Simulation summary

Ba$_{3}$BN$_{3}$ in #123, conduction-band electrons
functional: HSE06+SOC
Seebeck coefficient at 300 K (doping 1e+18 per cm³): -411 μV/K
Seebeck coefficient at 300 K (doping 1e+19 per cm³): -220 μV/K
Seebeck coefficient at 300 K (doping 1e+20 per cm³): -73 μV/K
Seebeck coefficient at 300 K (doping 1e+21 per cm³): -41 μV/K

Ca$_{4}$GeS$_{5}$ in #79, holes in the valence band
functional: r²SCAN+SOC
Seebeck coefficient at 300 K (doping 1e+18 per cm³): 638 μV/K
Seebeck coefficient at 300 K (doping 1e+19 per cm³): 440 μV/K
Seebeck coefficient at 300 K (doping 1e+20 per cm³): 243 μV/K
Seebeck coefficient at 300 K (doping 1e+21 per cm³): 52 μV/K

zinc-blende GeSi, conduction-band electrons
functional: HSE06+SOC
Seebeck coefficient at 300 K (doping 1e+18 per cm³): -508 μV/K
Seebeck coefficient at 300 K (doping 1e+19 per cm³): -312 μV/K
Seebeck coefficient at 300 K (doping 1e+20 per cm³): -134 μV/K
Seebeck coefficient at 300 K (doping 1e+21 per cm³): -37 μV/K

In2O3 in Pnma, electrons
functional: r²SCAN+SOC
remark: The undoped crystal's own electrons and holes change the coefficient by 10 μV/K or more up to 10¹⁸ per cm³ at 900 K, and the second set's often at heavier doping and lower temperature too. Those values hang on the gap, and on giving electrons and holes the same relaxation time. r2SCAN usually makes a gap too narrow. HSE06 gives these bands a gap of 1.68 eV
Seebeck coefficient at 300 K (doping 1e+18 per cm³): -250 μV/K
Seebeck coefficient at 300 K (doping 1e+19 per cm³): -92 μV/K
Seebeck coefficient at 300 K (doping 1e+20 per cm³): -25 μV/K

tetragonal CsAgCl$_{2}$, holes in the valence band
functional: r²SCAN+SOC
Seebeck coefficient at 300 K (doping 1e+18 per cm³): 690 μV/K
Seebeck coefficient at 300 K (doping 1e+19 per cm³): 492 μV/K
Seebeck coefficient at 300 K (doping 1e+20 per cm³): 293 μV/K
Seebeck coefficient at 300 K (doping 1e+21 per cm³): 99 μV/K

iron diarsenide in #58, conduction-band electrons
functional: HSE06+SOC
Seebeck coefficient at 300 K (doping 1e+18 per cm³): -585 μV/K
Seebeck coefficient at 300 K (doping 1e+19 per cm³): -388 μV/K
Seebeck coefficient at 300 K (doping 1e+20 per cm³): -198 μV/K
Seebeck coefficient at 300 K (doping 1e+21 per cm³): -61 μV/K

Ag6CrSiO8 in I41/amd, electrons
functional: r²SCAN+SOC
remark: The undoped crystal's own electrons and holes change the coefficient by 10 μV/K or more up to 10²⁰ per cm³ at 300 K, up to 10²⁰ at 600 K and up to 10²⁰ at 900 K, and the second set's often at heavier doping and lower temperature too. Those values hang on the gap, and on giving electrons and holes the same relaxation time. r2SCAN can close a real gap. HSE06 gives these bands a gap of 0.68 eV
Seebeck coefficient at 300 K (doping 1e+18 per cm³): -29 μV/K
Seebeck coefficient at 300 K (doping 1e+19 per cm³): -36 μV/K
Seebeck coefficient at 300 K (doping 1e+20 per cm³): -66 μV/K
Seebeck coefficient at 300 K (doping 1e+21 per cm³): -21 μV/K

paralaurionite (lead hydroxychloride), conduction-band electrons
functional: r²SCAN+SOC
Seebeck coefficient at 300 K (doping 1e+18 per cm³): -479 μV/K
Seebeck coefficient at 300 K (doping 1e+19 per cm³): -284 μV/K
Seebeck coefficient at 300 K (doping 1e+20 per cm³): -112 μV/K
Seebeck coefficient at 300 K (doping 1e+21 per cm³): -19 μV/K

Ta$_{4}$Ir$_{5}$Sb$_{5}$ in #82, holes in the valence band
functional: HSE06+SOC
Seebeck coefficient at 300 K (doping 1e+18 per cm³): 613 μV/K
Seebeck coefficient at 300 K (doping 1e+19 per cm³): 415 μV/K
Seebeck coefficient at 300 K (doping 1e+20 per cm³): 222 μV/K
Seebeck coefficient at 300 K (doping 1e+21 per cm³): 58 μV/K

RbSmS$_{2}$ in #166, conduction-band electrons
functional: r²SCAN+SOC
Seebeck coefficient at 300 K (doping 1e+18 per cm³): -534 μV/K
Seebeck coefficient at 300 K (doping 1e+19 per cm³): -337 μV/K
Seebeck coefficient at 300 K (doping 1e+20 per cm³): -155 μV/K
Seebeck coefficient at 300 K (doping 1e+21 per cm³): -42 μV/K

Sb$_{3}$O$_{4}$Cl in #13, conduction-band electrons
functional: HSE06+SOC
Seebeck coefficient at 300 K (doping 1e+18 per cm³): -578 μV/K
Seebeck coefficient at 300 K (doping 1e+19 per cm³): -380 μV/K
Seebeck coefficient at 300 K (doping 1e+20 per cm³): -192 μV/K
Seebeck coefficient at 300 K (doping 1e+21 per cm³): -74 μV/K

SrB2S4 in R-3, electrons
functional: r²SCAN+SOC
Seebeck coefficient at 300 K (doping 1e+18 per cm³): -677 μV/K
Seebeck coefficient at 300 K (doping 1e+19 per cm³): -479 μV/K
Seebeck coefficient at 300 K (doping 1e+20 per cm³): -283 μV/K
Seebeck coefficient at 300 K (doping 1e+21 per cm³): -104 μV/K

AgAsSe$_{3}$F$_{6}$ in #12, holes in the valence band
functional: r²SCAN+SOC
Seebeck coefficient at 300 K (doping 1e+18 per cm³): 667 μV/K
Seebeck coefficient at 300 K (doping 1e+19 per cm³): 469 μV/K
Seebeck coefficient at 300 K (doping 1e+20 per cm³): 274 μV/K
Seebeck coefficient at 300 K (doping 1e+21 per cm³): 94 μV/K

wurtzite zinc telluride in #186, conduction-band electrons
functional: r²SCAN+SOC
Seebeck coefficient at 300 K (doping 1e+18 per cm³): -235 μV/K
Seebeck coefficient at 300 K (doping 1e+19 per cm³): -114 μV/K
Seebeck coefficient at 300 K (doping 1e+20 per cm³): -64 μV/K

K2MgB4N4H20 in I41/a, holes
functional: r²SCAN+SOC
remark: The holes are so heavy that they may hop rather than move in bands, which the calculation assumes
Seebeck coefficient at 300 K (doping 1e+18 per cm³): 750 μV/K
Seebeck coefficient at 300 K (doping 1e+19 per cm³): 552 μV/K
Seebeck coefficient at 300 K (doping 1e+20 per cm³): 353 μV/K
Seebeck coefficient at 300 K (doping 1e+21 per cm³): 151 μV/K

yttrium nitride in #194, holes in the valence band
functional: HSE06+SOC
Seebeck coefficient at 300 K (doping 1e+18 per cm³): 416 μV/K
Seebeck coefficient at 300 K (doping 1e+19 per cm³): 224 μV/K
Seebeck coefficient at 300 K (doping 1e+20 per cm³): 76 μV/K
Seebeck coefficient at 300 K (doping 1e+21 per cm³): 37 μV/K

Ca$_{2}$AsI in #166, holes in the valence band
functional: r²SCAN+SOC
Seebeck coefficient at 300 K (doping 1e+18 per cm³): 488 μV/K
Seebeck coefficient at 300 K (doping 1e+19 per cm³): 296 μV/K
Seebeck coefficient at 300 K (doping 1e+20 per cm³): 143 μV/K
Seebeck coefficient at 300 K (doping 1e+21 per cm³): 82 μV/K

RhGa$_{3}$ in #136, conduction-band electrons
functional: r²SCAN+SOC
remark: The undoped crystal's own electrons and holes change the coefficient by 10 μV/K or more up to 10²¹ per cm³ at 300 K, up to 10²¹ at 600 K and up to 10²¹ at 900 K, and the second set's often at heavier doping and lower temperature too. Those values, of which some even have their sign reversed, hang on the overlap, and on giving electrons and holes the same relaxation time. HSE06 gives these bands no gap
Seebeck coefficient at 300 K (doping 1e+18 per cm³): 2 μV/K
Seebeck coefficient at 300 K (doping 1e+19 per cm³): 1 μV/K
Seebeck coefficient at 300 K (doping 1e+20 per cm³): -2 μV/K
Seebeck coefficient at 300 K (doping 1e+21 per cm³): -16 μV/K

MgCd$_{4}$Se$_{5}$ in #82, conduction-band electrons
functional: r²SCAN+SOC
Seebeck coefficient at 300 K (doping 1e+18 per cm³): -239 μV/K
Seebeck coefficient at 300 K (doping 1e+19 per cm³): -85 μV/K
Seebeck coefficient at 300 K (doping 1e+20 per cm³): -24 μV/K

ZnH2Se2O8 in P21/c, electrons
functional: HSE06+SOC
Seebeck coefficient at 300 K (doping 1e+18 per cm³): -410 μV/K
Seebeck coefficient at 300 K (doping 1e+19 per cm³): -219 μV/K
Seebeck coefficient at 300 K (doping 1e+20 per cm³): -71 μV/K

YBiV$_{2}$O$_{8}$ in #119, holes in the valence band
functional: HSE06+SOC
Seebeck coefficient at 300 K (doping 1e+18 per cm³): 577 μV/K
Seebeck coefficient at 300 K (doping 1e+19 per cm³): 381 μV/K
Seebeck coefficient at 300 K (doping 1e+20 per cm³): 198 μV/K
Seebeck coefficient at 300 K (doping 1e+21 per cm³): 64 μV/K

Ba$_{3}$CaGe$_{2}$O$_{8}$ in #164, conduction-band electrons
functional: r²SCAN+SOC
Seebeck coefficient at 300 K (doping 1e+18 per cm³): -381 μV/K
Seebeck coefficient at 300 K (doping 1e+19 per cm³): -193 μV/K
Seebeck coefficient at 300 K (doping 1e+20 per cm³): -58 μV/K

Sr6Y2Al4O15 in C2, electrons
functional: HSE06+SOC
Seebeck coefficient at 300 K (doping 1e+18 per cm³): -383 μV/K
Seebeck coefficient at 300 K (doping 1e+19 per cm³): -195 μV/K
Seebeck coefficient at 300 K (doping 1e+20 per cm³): -59 μV/K

CuInS2 in Pna21, electrons
functional: HSE06+SOC
Seebeck coefficient at 300 K (doping 1e+18 per cm³): -254 μV/K
Seebeck coefficient at 300 K (doping 1e+19 per cm³): -95 μV/K
Seebeck coefficient at 300 K (doping 1e+20 per cm³): -26 μV/K

Ba$_{3}$MgPtO$_{6}$ in #167, holes in the valence band
functional: r²SCAN+SOC
remark: The holes are so heavy that they may hop rather than move in bands, which the calculation assumes
Seebeck coefficient at 300 K (doping 1e+18 per cm³): 736 μV/K
Seebeck coefficient at 300 K (doping 1e+19 per cm³): 538 μV/K
Seebeck coefficient at 300 K (doping 1e+20 per cm³): 339 μV/K
Seebeck coefficient at 300 K (doping 1e+21 per cm³): 135 μV/K

MgZnTeSe in #160, conduction-band electrons
functional: HSE06+SOC
Seebeck coefficient at 300 K (doping 1e+18 per cm³): -262 μV/K
Seebeck coefficient at 300 K (doping 1e+19 per cm³): -100 μV/K
Seebeck coefficient at 300 K (doping 1e+20 per cm³): -31 μV/K

SrY$_{2}$Si$_{2}$S$_{8}$ in #9, conduction-band electrons
functional: r²SCAN+SOC
remark: The electrons are so heavy that they may hop rather than move in bands, which the calculation assumes
Seebeck coefficient at 300 K (doping 1e+18 per cm³): -691 μV/K
Seebeck coefficient at 300 K (doping 1e+19 per cm³): -493 μV/K
Seebeck coefficient at 300 K (doping 1e+20 per cm³): -295 μV/K
Seebeck coefficient at 300 K (doping 1e+21 per cm³): -102 μV/K

calcium hafnate in #148, holes in the valence band
functional: r²SCAN+SOC
Seebeck coefficient at 300 K (doping 1e+18 per cm³): 789 μV/K
Seebeck coefficient at 300 K (doping 1e+19 per cm³): 591 μV/K
Seebeck coefficient at 300 K (doping 1e+20 per cm³): 393 μV/K
Seebeck coefficient at 300 K (doping 1e+21 per cm³): 202 μV/K

langasite-type La$_{3}$Ga$_{5}$HfO$_{14}$, holes in the valence band
functional: HSE06+SOC
Seebeck coefficient at 300 K (doping 1e+18 per cm³): 739 μV/K
Seebeck coefficient at 300 K (doping 1e+19 per cm³): 540 μV/K
Seebeck coefficient at 300 K (doping 1e+20 per cm³): 344 μV/K
Seebeck coefficient at 300 K (doping 1e+21 per cm³): 152 μV/K

barium zirconium borate in #167, conduction-band electrons
functional: r²SCAN+SOC
Seebeck coefficient at 300 K (doping 1e+18 per cm³): -557 μV/K
Seebeck coefficient at 300 K (doping 1e+19 per cm³): -360 μV/K
Seebeck coefficient at 300 K (doping 1e+20 per cm³): -174 μV/K
Seebeck coefficient at 300 K (doping 1e+21 per cm³): -50 μV/K

cristobalite silica in #92, conduction-band electrons
functional: HSE06+SOC
Seebeck coefficient at 300 K (doping 1e+18 per cm³): -412 μV/K
Seebeck coefficient at 300 K (doping 1e+19 per cm³): -221 μV/K
Seebeck coefficient at 300 K (doping 1e+20 per cm³): -73 μV/K

TlSe-type InGaTe$_{2}$ in #140, conduction-band electrons
functional: HSE06+SOC
Seebeck coefficient at 300 K (doping 1e+18 per cm³): 48 μV/K
Seebeck coefficient at 300 K (doping 1e+19 per cm³): -81 μV/K
Seebeck coefficient at 300 K (doping 1e+20 per cm³): -86 μV/K
Seebeck coefficient at 300 K (doping 1e+21 per cm³): -22 μV/K